Computed values

Vac$_{Si}^{0}$ (site 5 of 5) in SiGe [Imm2] (supercell of 32 atoms) was studied in GFN1-xTB (tight binding), where its theoretical energy separation between the highest filled and lowest empty states equals 0.000 eV.
Cu$_{As}^{0}$ in CuNaRbAs [P2$_{1}$/m] (supercell of 32 atoms) was studied in hybrid DFT (HSE06), where its theoretical energy separation between the highest filled and lowest empty states equals 0.455 eV.